Crystal, Case, Functional, Remark, Result
aqueous reaction H2O + H16OSi10 (SMILES O[SiH]1[SiH]2[SiH2][SiH]3[SiH2][SiH]([SiH2]2)[SiH2][SiH]1[SiH2]3) → H16O2Si10 (SMILES O[Si]1(O)[SiH]2[SiH2][SiH]3[SiH2][SiH]([SiH2]2)[SiH2][SiH]1[SiH2]3) + H2, "pure water as a continuum only, non-dissociated solutes at 1 mol/L", PBE0-D3(BJ)/SMD//B3LYP-D4, checked against only a few measurements, ΔG at 25 °C -66.6 kJ mol⁻¹
conversion of HCl + Ta(O)(OH)2(OTa(O)(OH)2) to Ta(O)Cl(OH)2 + Ta(O)(OH)3 in water, "pure water as a continuum only, non-dissociated solutes at 1 mol/L", LC-ωPBE-D3(BJ)/SMD//B3LYP-D4, checked against only a few measurements, ΔG at 25 °C -6.6 kJ mol⁻¹
process Cl2 + In(OH)2(PH2)(H2O) → PH2Cl + InCl(OH)2(H2O) in the aqueous phase, "pure water as a continuum only, non-dissociated solutes at 1 mol/L", LC-ωPBE-D3(BJ)/SMD//B3LYP-D4, checked against only a few measurements, ΔG at 25 °C -257.5 kJ mol⁻¹
process CH3C(O)OOH + SiH2(OH)(SbH2) → CH3COOH + SiH2(OH)(OSbH2) in the aqueous phase, "pure water as a continuum only, non-dissociated solutes at 1 mol/L", DLPNO-CCSD(T)/CBS//B3LYP-D4 plus ωB97M-V/SMD solvation, checked against only a few measurements, ΔG at 25 °C -433.3 kJ mol⁻¹
process NH2OH + Si(NH2)3(NHSiH3) → Si(NH2)3(ONH2) + SiH3(NH2) in the aqueous phase, "pure water as a continuum only, non-dissociated solutes at 1 mol/L", r²SCAN-D4/SMD//B3LYP-D4, checked against only a few measurements, ΔG at 25 °C -29.2 kJ mol⁻¹
the aqueous reaction H2O + Ti(OH)2(OOH)(NHTi(OH)3) → Ti(OH)3(OOH) + Ti(OH)3(NH2), "undissociated molecules at 1 mol/L in pure water, no explicit solvent", ωB97M-V/C-PCM//B3LYP-D4, checked against only a few measurements, ΔG at 25 °C -49.7 kJ mol⁻¹
solution-phase reaction H3PO4 + SiH(OSiH3)3 → P(O)(OH)2(OSiH(OSiH3)2) + SiH3(OH) (solvent: water), "pure water as a continuum only, non-dissociated solutes at 1 mol/L", r²SCAN-D4/SMD//B3LYP-D4, checked against only a few measurements, ΔG at 25 °C 14.5 kJ mol⁻¹
process HF + GeF(GeH3)3 → GeF2(GeH3)2 + GeH4 in the aqueous phase, "pure water as a continuum only, non-dissociated solutes at 1 mol/L", PBE0-D3(BJ)/SMD//B3LYP-D4, checked against only a few measurements; the continuum hydrates HF too weakly, ΔG at 25 °C -26.5 kJ mol⁻¹
the aqueous reaction SiF(OSiH3)3 + H2O2 → SiF(OOH)(OSiH3)2 + SiH3(OH), "undissociated molecules at 1 mol/L in pure water, no explicit solvent", DLPNO-CCSD(T)/CBS//B3LYP-D4 plus ωB97M-V/SMD solvation, checked against only a few measurements, ΔG at 25 °C 36.0 kJ mol⁻¹
process H2O + Si(OH)2(CH2SiH3)2 → SiH3(CH3) + Si(OH)3(CH2SiH3) in the aqueous phase, "pure water as a continuum only, non-dissociated solutes at 1 mol/L", PBE0-D3(BJ)/SMD//B3LYP-D4, checked against only a few measurements, ΔG at 25 °C -90.9 kJ mol⁻¹
process H3PO4 + GeH2(OH)(SiH3) → H2O + P(O)(OH)2(OGeH2SiH3) in the aqueous phase, "pure water as a continuum only, non-dissociated solutes at 1 mol/L", LC-ωPBE-D3(BJ)/SMD//B3LYP-D4, checked against only a few measurements, ΔG at 25 °C -15.5 kJ mol⁻¹
process HF + SiH3(OSiH3) → SiH3F + SiH3(OH) in the aqueous phase, "pure water as a continuum only, non-dissociated solutes at 1 mol/L", DLPNO-CCSD(T)/CBS//B3LYP-D4 plus ωB97M-V/SMD solvation, checked against only a few measurements; the continuum hydrates HF too weakly, ΔG at 25 °C -24.0 kJ mol⁻¹
process CH3C(O)OOH + SiH(GeH3)(SiH3)2 → CH3COOH + Si(OH)(GeH3)(SiH3)2 in the aqueous phase, "pure water as a continuum only, non-dissociated solutes at 1 mol/L", ωB97M-V/SMD//B3LYP-D4, checked against only a few measurements, ΔG at 25 °C -396.4 kJ mol⁻¹; electronic energy difference ΔE_el (products minus reactants) -404.1 kJ mol⁻¹
process H2O2 + Ge(GeH3)3(SiH2OH) → H2O + Ge(GeH3)3(OSiH2OH) in the aqueous phase, "pure water as a continuum only, non-dissociated solutes at 1 mol/L", r²SCAN-D4/SMD//B3LYP-D4, checked against only a few measurements, ΔG at 25 °C -431.0 kJ mol⁻¹
process H2O + Si(OH)3(CH2CH2SiH3) → SiH3(CH2CH3) + Si(OH)4 in the aqueous phase, "pure water as a continuum only, non-dissociated solutes at 1 mol/L", r²SCAN-D4/SMD//B3LYP-D4, checked against only a few measurements, ΔG at 25 °C -112.9 kJ mol⁻¹
the aqueous reaction H3PO4 + H6O9Si3 (SMILES O[Si]1(O)O[Si](O)(O)O[Si](O)(O)O1) → Si(OH)2(OP(O)(OH)2)(OSi(OH)2(OSi(OH)3)), "undissociated molecules at 1 mol/L in pure water, no explicit solvent", LC-ωPBE-D3(BJ)/SMD//B3LYP-D4, checked against only a few measurements, ΔG at 25 °C 4.7 kJ mol⁻¹
the aqueous reaction HF + [BF2(OH)(OSiH3)]⁻ → [BF3(OH)]⁻ + SiH3(OH), "undissociated molecules at 1 mol/L in pure water, no explicit solvent", ωB97M-V/C-PCM//B3LYP-D4, "ωB97M-V favors borates' fluorination far too much, to judge by measurements; continuum solvation is poor at so high a charge", ΔG at 25 °C -43.8 kJ mol⁻¹
the aqueous reaction Si(OH)2(OSiH3)(CH(CH3)2) + H2O → Si(OH)3(CH(CH3)2) + SiH3(OH), "undissociated molecules at 1 mol/L in pure water, no explicit solvent", r²SCAN-D4/SMD//B3LYP-D4, checked against only a few measurements, ΔG at 25 °C 5.8 kJ mol⁻¹
process CH3C(O)OOH + Si(SiH3)3(OSiH3) → CH3COOH + Si(SiH3)2(OSiH3)2 in the aqueous phase, "pure water as a continuum only, non-dissociated solutes at 1 mol/L", DLPNO-CCSD(T)/CBS//B3LYP-D4 plus ωB97M-V/SMD solvation, checked against only a few measurements, ΔG at 25 °C -526.3 kJ mol⁻¹
aqueous reaction HOOCCOOH + Si(OH)3(OAl(OH)2(H2O)) → Al(OH)2(OC(O)(C(O)(OH)))(H2O) + Si(OH)4, "pure water as a continuum only, non-dissociated solutes at 1 mol/L", r²SCAN-D4/SMD//B3LYP-D4, checked against only a few measurements, ΔG at 25 °C -7.0 kJ mol⁻¹
the aqueous reaction HCl + GeH2(OH)(SiH3) → H2O + GeH2Cl(SiH3), "undissociated molecules at 1 mol/L in pure water, no explicit solvent", LC-ωPBE-D3(BJ)/SMD//B3LYP-D4, checked against only a few measurements, ΔG at 25 °C -52.1 kJ mol⁻¹
process HCl + InCl2(AsH2)(H2O) → AsH3 + InCl3(H2O) in the aqueous phase, "pure water as a continuum only, non-dissociated solutes at 1 mol/L", r²SCAN-D4/SMD//B3LYP-D4, checked against only a few measurements, ΔG at 25 °C -28.7 kJ mol⁻¹
the aqueous reaction H3PO4 + Ti(OH)3(OHf(OH)3) → P(O)(OH)2(OHf(OH)3) + Ti(OH)4, "undissociated molecules at 1 mol/L in pure water, no explicit solvent", ωB97M-V/SMD//B3LYP-D4, checked against only a few measurements, ΔG at 25 °C -11.7 kJ mol⁻¹; electronic energy difference ΔE_el (products minus reactants) -6.9 kJ mol⁻¹
process CH3C(O)OOH + GeHF(SiH3)2 → CH3COOH + GeHF(SiH3)(OSiH3) in the aqueous phase, "pure water as a continuum only, non-dissociated solutes at 1 mol/L", ωB97M-V/C-PCM//B3LYP-D4, checked against only a few measurements, ΔG at 25 °C -444.3 kJ mol⁻¹